First-principles data

According to vdW-DF-C09, TaW$_3$S$_7$Te (space group #156) has a N(E) within ~0.4 eV of E$_F$ of 0.202 states/eV per atom.

At the r²SCAN level, Cu$_3$Fe$_7$Ni$_2$Pd$_2$ (space group #99) shows a N(E) within ~0.4 eV of E$_F$ of 0.614 states/eV per atom, a spin polarization around the Fermi energy of -56.37 % and a largest local spin magnetic moment μ$_{spin}$ of 2.970 μB.